DFT results

SnSi3 (No. 160), (11-20)-oriented surface, 8.1 Å film, hydrogen-capped by HSEsol -> VBM depth below vacuum 5.08 eV
TiTaVMoSi8 (No. 25) by PET-MAD-S 1.6 (machine-learned potential) -> ΔEf -0.33 eV per atom